DFT results

## tetragonal C1 N1 Ti1 Zr1 in P4/mmm, +1.5% uniaxial strain along [100]
DFT (PBEsol) results
electronic DOS in a window of about ±0.2 eV centered on the Fermi energy: 0.324 states/eV per atom
⟨v$_F$⟩: 6.209 10⁵ m/s
E(ε) − E(0): 3.059 meV per atom
σ$_{uniaxial}$ (tensile > 0): 5.952 GPa